Compound & Space group & System & Functional & Result \\
\hline
ZnScCrS4 & Imma & - & r2SCAN shifted to the HSE06 gap & calculated absorption threshold measured from the band-gap energy 0.41 eV; absorption threshold for vertical transitions at α = 10 μm⁻¹ 2.81 eV; α_direct at λ = 589 nm 0.16 per μm; maximum theoretical PV efficiency for a 0.5-micrometer-thick absorber (direct absorption only) 13.9 % \\
Ce3Nd4SmN8 & R-3m, rhombohedral & - & r2SCAN meta-GGA & formation energy per atom -1.67 eV/atom \\
ScTi9N9 & P-1, triclinic & - & r2SCAN meta-GGA & orbital-resolved DOS at EF for Sc 3d (eV⁻¹ per Sc atom) 0.22; orbital-resolved DOS at EF for Ti 3d (eV⁻¹ per Ti atom) 0.70; orbital-resolved DOS at EF for N 2p (eV⁻¹ per N atom) 0.090 \\
Ce2UPu3N6 & C2/m, monoclinic & - & r2SCAN meta-GGA & absolute local spin moment on Ce including SOC 0.49 μB; absolute local spin moment on U including SOC 0.66 μB; absolute local spin moment on Pu including SOC 4.17 μB; net spin moment with SOC 0.65 μB per formula unit \\
Na3MnNp2Se6 & C2/m & - & r2SCAN+rVV10 & net magnetic moment μ 1.00 μ_B/atom \\
CaPd3Pt2 & P6/mmm & - & r2SCAN meta-GGA & density of states at the Fermi level with spin-orbit coupling 0.80 per eV per atom \\
Rb2NdTbS4 & P2/m, monoclinic & - & r2SCAN+rVV10 & dNN(Tb–S) 2.78 Å; dNN(Nd–S) 2.84 Å; dNN(Rb–S) 3.29 Å \\
Cs2HgPb & Cmcm, orthorhombic & - & r2SCAN meta-GGA & number of 5p electrons per cesium atom in filled states 6.0; centre of gravity of the occupied Cs 5p states with respect to the top of the valence band -10.41 eV; number of 5d electrons per mercury atom in filled states 9.9; centre of gravity of the occupied Hg 5d states with respect to the top of the valence band -7.25 eV; number of 6s electrons per lead atom in filled states 1.8; centre of gravity of the occupied Pb 6s states with respect to the top of the valence band -7.99 eV \\
La2Pd4SnSi3 & P-4m2, tetragonal & - & r2SCAN meta-GGA & real dielectric function ε1(633 nm) -2.5; ε2 at 633 nm 14 \\
Na3Li3CdCl8 & R-3m, rhombohedral & - & HSE06 hybrid DFT & calculated band gap 5.63 eV \\
La3Au4Ga2 & C2/m & - & r2SCAN meta-GGA & DOS at the Fermi level 0.72 per eV per atom \\
NH4AlCl4 & I4_1/a, tetragonal & - & r2SCAN+rVV10 & electron effective mass in the ab plane 0.45 m₀; electron mass parallel to the c-axis 0.42 m₀ \\
NaNi2Mo2O10H3 & C2/m & - & r2SCAN+U & mean Na Bader volume 8.6 Å3; mean Ni Bader volume 8.9 Å3; mean Mo Bader volume 10.5 Å3; mean O Bader volume 14.6 Å3; mean H Bader volume 1.5 Å3 \\
Ca5MnBr12 & C2/m, monoclinic & - & r2SCAN+U+rVV10 & depth of the other spin channel's band edge below the valence band maximum 0.23 eV; opposite-spin CBM relative to the overall CBM 0.20 eV \\
CrVSe3 & P2_1/m, monoclinic & - & r2SCAN shifted to the HSE06 gap & principal refractive index at 589 nm (axis inclined 7° to c) 3.19; RI at 589 nm (along b) 4.05; refractive index at 589 nm nearly normal to the bc plane 3.89 \\
NiRhB & F-43m & - & r2SCAN meta-GGA & cell volume per atom 10.6 Å³/atom \\
Sc5Mg2Pt2In & P4/mbm, tetragonal & - & r2SCAN meta-GGA & mean imaginary dielectric constant ε₂ due to interband transitions at wavelengths of 800 to 2500 nm 33 \\
BiAlTeO6 & P-31c, trigonal & - & r2SCAN meta-GGA & bulk modulus B 155 GPa \\
Pd2CuAu & R3m & - & r2SCAN meta-GGA & number of 4d electrons per palladium atom in filled states 9.4; EF-referenced center of mass of the occupied Pd 4d partial DOS -2.37 eV; number of 3d electrons per copper atom in filled states 9.8; EF-referenced center of mass of the occupied Cu 3d partial DOS -2.04 eV; number of 5d electrons per gold atom in filled states 9.7; EF-referenced center of mass of the occupied Au 5d partial DOS -4.18 eV \\
Zr2IrZn & P21/m & - & r2SCAN meta-GGA & bulk modulus B 136 GPa \\
C7H8N2O4 & P-1, triclinic & - & r2SCAN+rVV10 & energy separation ΔE to the next valence band 0.14 eV \\
Ba3Sb2Se7 & C2/c, monoclinic & antimony-121 Mössbauer spectra & r2SCAN+rVV10 & mean IS (vs. InSb) -4.01 mm/s \\
TlHgScF6 & P312, trigonal & - & r2SCAN meta-GGA & electron effective mass in the ab plane 0.94 m₀; electron mass parallel to the c-axis 1.5 m₀ \\
La2Mg3Zn3Ge3 & P-62m & - & r2SCAN meta-GGA & real dielectric function ε1(633 nm) 17; ε2 at 633 nm 34 \\
BaCa4Te5 & C2/m, monoclinic & - & r2SCAN+rVV10 & electron mass 21° off the [101] direction 0.47 m₀; electron mass transverse to that direction 0.34 m₀ \\
C12H19N3O2 & P-1, triclinic & - & r2SCAN+rVV10 & band gap pressure coefficient -72.8 meV/GPa; calculated V(dE_g/dV) 0.80 eV; calculated change in the smallest direct energy gap per unit volumetric strain 0.63 eV; inverse volume compressibility 11.1 GPa \\
Rb3NaAg2Sb2 & Pm, monoclinic & - & r2SCAN+SOC & VB spin splitting 14 meV; valence-band spin-splitting strength αv 0.18 eV Å; CB spin splitting 0.00 meV; coefficient α of the linear-in-k spin splitting in the conduction band 0.25 eV Å \\
Mg4SiS6 & Cc & - & r2SCAN meta-GGA & hole effective mass mh* at 2° from [100] 0.69 m₀; m*h,b 1.4 m₀; hole effective mass at 2° from the c* axis 6.0 m₀ \\
WO2F & C2/c, monoclinic & - & r2SCAN+U & number of 5d electrons per tungsten atom in filled states 3.2; centre of gravity of the occupied W 5d states with respect to the top of the valence band -4.99 eV; number of 2p electrons per oxygen atom in filled states 4.9; centre of gravity of the occupied O 2p states with respect to the top of the valence band -4.17 eV; number of 2p electrons per fluorine atom in filled states 5.6; centre of gravity of the occupied F 2p states with respect to the top of the valence band -6.70 eV \\
Ti2NbZn & P4/mmm, tetragonal & - & r2SCAN meta-GGA & free-carrier plasma frequency 3.23 eV; Fermi velocity vF (rms) 3.04 ×10⁵ m/s; electrical resistivity times electron MFP 15.6 ×10⁻¹⁶ Ω m²; ħω_p,min 1.75 eV; ωp,max 3.76 eV; figure of merit ρλ along the optimal transport axis 11.6 ×10⁻¹⁶ Ω m² \\
Mg4Ag3Ga4 & C2/m, monoclinic & - & r2SCAN meta-GGA & width of the photon-energy range with hyperbolic dispersion 0.00 eV; mean imaginary dielectric constant ε₂ due to interband transitions at wavelengths of 800 to 2500 nm 40 \\
SrAl2P2 & P6_3/mmc, hexagonal & - & r2SCAN meta-GGA & bulk modulus B 69 GPa \\